Q: What does r²SCAN+rVV10 give for the band of the Si-H stretch of SiH3 bonded to Si (2 modes per cell) at the reacting site after the step Si2H6(g) → Si2H5* + H* (at two bonded surface atoms (bare Si and bare Si)) on Si(110) covered with hydrogen except at the reacting site (1.3 nm² supercell) (remark: the product may have lower forms)?
A: The lowest harmonic frequency in the band is 2192 cm⁻¹, the upper end of the band's harmonic frequency range is 2214 cm⁻¹, the harmonic vibrational wavenumber for light polarised along the surface normal is 2195 cm⁻¹ and the ω_harm (E ∥ surface) is 2212 cm⁻¹.

Q: What does r²SCAN+rVV10 give for the band of the Ge-H stretch of GeH bonded to three Ge (4 modes per cell) at the reacting site before the step Ge-H* + Hf(NMe2)4 → Ge-Hf(NMe2)3* + HNMe2 on Ge(100)-(2×1), with one H on each dimer atom (1.3 nm² cell)?
A: The lowest harmonic frequency in the band is 2054 cm⁻¹, the upper end of the band's harmonic frequency range is 2063 cm⁻¹, the harmonic vibrational wavenumber for light polarised along the surface normal is 2063 cm⁻¹ and the ω_harm (E ∥ surface) is 2055 cm⁻¹.

Q: What does r²SCAN+rVV10 give for the band of the rock of CH3 bonded to Si (mixed with the antisymmetric Si-C stretch of CH3 bonded to Si; the 3rd highest in wavenumber of 3 such; 2 modes per cell) at the reacting site after the step N-H* + SiMe3(NMe2) → N-SiMe3* + HNMe2 on NH2-terminated α-cristobalite SiO2(101) (4.9 NH2/nm²) (1.6 nm² supercell) (remark: such values missed their lab check in r2SCAN+rVV10; one of several forms of this termination; the product may have lower forms)?
A: The lowest harmonic frequency in the band is 663 cm⁻¹ and the upper end of the band's harmonic frequency range is 693 cm⁻¹.

Q: What does r²SCAN+rVV10 give for the band of the N-H stretch of hydrogen-bonded NH bonded to two Si (2 modes per cell) at the reacting site after the step N-H* + SiMe2(NMe2)2 → N-SiMe(NMe2)2* + CH4 on β-Si3N4(0001) with surface densities of 6.0 nm⁻² for NH2 and 6.0 nm⁻² for NH (1.5 nm² supercell) (remark: such values missed their lab check in r2SCAN+rVV10; the product may have lower forms)?
A: The lowest harmonic frequency in the band is 3322 cm⁻¹, the upper end of the band's harmonic frequency range is 3344 cm⁻¹, the harmonic vibrational wavenumber for light polarised along the surface normal is 3343 cm⁻¹ and the ω_harm (E ∥ surface) is 3331 cm⁻¹.

Q: What does r²SCAN+rVV10 give for the band of the bend of OH bonded to two Hf (the lower in wavenumber of 2 such; 2 modes per cell) at the reacting site before the step O-H* + HfCl4 → O-HfCl3* + HCl on hydroxylated m-HfO2(-111) (2.3 terminal OH and 2.3 μ-OH per nm²) (1.3 nm² supercell) (remark: such values missed their lab check in r2SCAN+rVV10)?
A: The lowest harmonic frequency in the band is 925 cm⁻¹ and the upper end of the band's harmonic frequency range is 946 cm⁻¹.

Q: What does r²SCAN+rVV10 give for the band of the umbrella of NH3 bonded to Ga (3 modes per cell) on GaN(0001) with NH2 and NH3 coadsorbed in a 3:1 ratio and occupying all top-layer Ga sites (1.0 nm² supercell) (remark: the slab has an unscreened polarization field)?
A: The lowest harmonic frequency in the band is 1262 cm⁻¹, the upper end of the band's harmonic frequency range is 1271 cm⁻¹, the harmonic vibrational wavenumber for light polarised along the surface normal is 1271 cm⁻¹ and the ω_harm (E ∥ surface) is 1262 cm⁻¹.

Task: estimate the r²SCAN+rVV10 result for the band of the bend of OH bonded to two Al (the higher in wavenumber of 2 such; 21 modes per cell) on hydroxylated α-Al2O3(0001) (15.3 bridging OH/nm²) (1.4 nm² supercell) (remark: such values missed their lab check in r2SCAN+rVV10).
Answer: lowest harmonic frequency in the band 891 cm⁻¹, upper end of the band's harmonic frequency range 987 cm⁻¹, harmonic vibrational wavenumber for light polarised along the surface normal 949 cm⁻¹ and ω_harm (E ∥ surface) 926 cm⁻¹

Task: estimate the r²SCAN+rVV10 result for the band of the wag of OH2 bonded to Al (the higher in wavenumber of 2 such; 2 modes per cell) on AlN(0001), with OH on three in four of the top Al atoms and H2O on the rest (1.0 nm² cell) (remark: the slab has an unscreened polarization field; noisy force constants).
Answer: lowest harmonic frequency in the band 1047 cm⁻¹ and upper end of the band's harmonic frequency range 1068 cm⁻¹